At the HSE03 level, a neutral nitrogen monovacancy (next to 3 Mo and 3 W) in Ta2W2MoN5 (space group #187) (calculated in a cell of 40 atoms) shows a DOS near E_F (about ±0.4 eV) of 0.279 states/eV per atom. According to r²SCAN, HfNb2C3 (space group #164) has a DOS near E_F (about ±0.4 eV) of 0.289 states/eV per atom. According to HSE, Mn3FeSi4 (space group #146) has a DOS near E_F (about ±0.4 eV) of 0.280 states/eV per atom, a degree of spin polarisation around E_F of -14.73 % and a maximum atom-resolved spin moment of 2.811 Bohr magnetons. At the r2SCAN+rVV10 level, Cd substituting for Cu (next to 1 Co, 1 Cu and 6 Sn) in CoAu2Cu3Sn6 (space group P3m1) (1 in 9) shows a DOS near E_F (about ±0.4 eV) of 0.418 states/eV per atom. According to HSE, neutral titanium on the molybdenum site (next to 5 S and 1 Se) in TiMoS2Se2 (space group #6) (calculated in a cell of 24 atoms) (remark: doubtful: the average over energy may be far from the value at the Fermi level itself, and can even change the other way) has a DOS near E_F (about ±0.4 eV) of 0.175 states/eV per atom. According to GGA-PBEsol, HfTa2Nb3N6 (space group #187) has a DOS near E_F (about ±0.4 eV) of 0.226 states/eV per atom. According to r2SCAN+SOC, germanium at the gallium position in Ag6ZnGa (space group #123) (substitution level 1/4) has a DOS near E_F (about ±0.4 eV) of 0.293 states/eV per atom. According to MS-PBEl, cubic Laves phase TiCo2 has a DOS near E_F (about ±0.4 eV) of 1.313 states/eV per atom. At the DFT-LDA level, Mo2GeSi3 (space group P4mm) shows a DOS near E_F (about ±0.4 eV) of 0.154 states/eV per atom. According to HSE, indium at the zinc position in Mg3Pt4Zn (space group #12) (substitution level 1/4) (remark: doubtful) has a DOS near E_F (about ±0.4 eV) of 0.201 states/eV per atom. At the GGA-PBEsol level, Pd2AsTe (space group #14) shows a DOS near E_F (about ±0.4 eV) of 0.474 states/eV per atom, an isotropic shear modulus μ (Hill approximation) of 28.14 GPa, a VRH Young's modulus of 77.34 GPa, a Hill-averaged Poisson ratio of 0.374, an isotropic aggregate V_P of 3.925 km s⁻¹ and a polycrystalline shear wave velocity of 1.760 km s⁻¹. According to r2SCAN+D3(BJ), zinc at the niobium position (site 1 of 3) in 4H-NbSe2 (space group #187) (25% Zn-doped) has a DOS near E_F (about ±0.4 eV) of 0.620 states/eV per atom. According to HSE, LaZr2CrN4 (space group P21/m) has a DOS near E_F (about ±0.4 eV) of 0.287 states/eV per atom. According to r2SCAN+rVV10, Sc5Co2As (space group #69) has a DOS near E_F (about ±0.4 eV) of 0.945 states/eV per atom. According to GGA-PBEsol, cobalt at the palladium position in LaPdAl11 (space group #12) (substitution level 1/4) has a DOS near E_F (about ±0.4 eV) of 0.444 states/eV per atom. According to DFT-LDA, AlB2-type HfB2 (space group P6/mmm) has a DOS near E_F (about ±0.4 eV) of 0.095 states/eV per atom.